crystal  symmetry  case  method  remark  result
Co$_{7}$Ga$_{3}$  #12  -  r2SCAN meta-GGA  doubtful  mean atomic volume 11.6 Å^3/atom
Sr$_{3}$MgAl$_{8}$  #160  neutral Mg vacancy, 48-atom cell, from the pure elements  DFT (PBEsol)  doubtful  E$_{f}$ 0.81 eV
CaY$_{2}$Se$_{4}$  #74  (110) face, 11.6 Å film  MS1  -  calculated min. direct gap 2.103 eV
TlCrVI$_{6}$  #149  (11$\bar{2}$0) face, 7.1 Å film  DFT (PBEsol)  -  average distance from each atom to its closest neighbor 2.719 Å; film thickness measured between the outermost atomic centers 6.005 Å; minimum interatomic distance 2.622 Å
Ti$_{2}$ZnN  #194  Nb at the Ti position, 1 in 16  r2SCAN+rVV10  -  substitution energy 0.93 eV
V$_{6}$MoAl  #200  neutral antisite Mo on the vanadium sublattice, 32-atom cell  r2SCAN meta-GGA  -  DOS within ~0.4 eV of E$_{F}$ 0.964 states/eV per atom
Ag$_{7}$PdAl  #44  -  LAK  doubtful: it includes the strain energy of another functional's geometry  E$_{f}$ 0.02 eV/atom
CoCuIn$_{3}$  #156  -  HSE06 hybrid DFT  -  calculated E$_{gap}$ 0.00 eV